Formula	Symmetry	System	Method	Remark	Result
NbHfS4	P-3m1	neutral missing hafnium atom (VHf), 24-atom cell, chemical potentials of the pure elements	PET-OMat-S (machine-learned potential)	doubtful: it includes the strain energy of another functional's geometry	defect formation energy 8.28 eV
ThCl4	I41/amd	(110) surface, 11.9 Å film	r2SCAN	-	average nearest-neighbor distance 2.694 Å; vertical distance between the film's topmost and bottommost nuclei 12.26 Å; shortest interatomic distance 2.548 Å
PdCoNi5AgIn4	Pmm2	-	PBE	-	E_f 0.03 eV atom⁻¹
HfZr7C3N5	Cm	-	PET-OMat-S (machine-learned potential)	-	shear sound speed (polycrystalline) 4.461 km s⁻¹; Debye temperature (elastic) 635.3 K
2H ε-gallium selenide	-	neutral missing selenium atom (VSe) (site 1 of 2), 32-atom supercell	PBE+D3(BJ)	-	avg. 1NN radial relaxation around the defect (+ outward, − inward) -0.206 Å; maximum atomic displacement in the host lattice 0.211 Å
In3NAsSb	P3m1	-	LDA	-	DOS within ~0.4 eV of EF 0.191 states/eV per atom
Ni3Fe5	C222	+2% biaxial epitaxial strain on (001), i.e. {110} referred to the cubic parent cell	PBEsol	-	length of lattice vector a 5.027 Å; b lattice parameter 7.319 Å; lattice constant c 4.874 Å
Co2Os	C2/c	-	PBEsol	doubtful	enthalpy of mixing ΔH_mix with respect to pure P63/mmc osmium and P63/mmc cobalt 47.64 meV/atom
HfSi2N4	Pm	-	PET-OMat-S+D3(BJ) (machine-learned potential)	-	average volume per atom 12.2 Å³/atom
AlNbTiC	P-6m2	mercury atom occupying an aluminum lattice site (HgAl) (next to 6 Al and 6 Ti), 1 in every 8 substituted	PBEsol	-	DOS within ~0.4 eV of EF 0.348 states/eV per atom
Mo3SeS5	-	sheet	PBE	doubtful	E_vac − E_VBM 5.62 eV
marcasite-type iron diphosphide	Pnnm	(010) slab, 8.4 Å thick film	LAK	doubtful: it includes the strain energy of another functional's geometry	γ_surf 1.52 J m⁻²
BiSbSe2Te	R3m	2D sheet, 1 monolayer	HSE06@PBE	doubtful	E_vac − E_VBM 5.35 eV
CuPt-ordered InGaAs2	-	(11-20) slab, 4.2 Å thick film	MACE-MPA-0 (machine-learned potential)	-	γ_surf 0.42 J m⁻²
PbHfSi4N8	P1	-	PBE	-	average volume per atom 11.5 Å³/atom
Tc	-	(0001) film, about 9 Å thick, with Fe for the outermost Tc	PBE	-	DOS within ~0.2 eV of EF 1.895 states/eV per atom; spin polarisation near the Fermi level -60.33 %; maximum atom-resolved spin moment 2.786 μ_B